1. PbAt$_{2}$, 2D sheet, two layers, parallel, At over a deeper At: HSE06 calculated band gap E$_{g}$ 2.48 eV
2. GdAsO4 (I41/amd): HISS calculated band gap E$_{g}$ 6.96 eV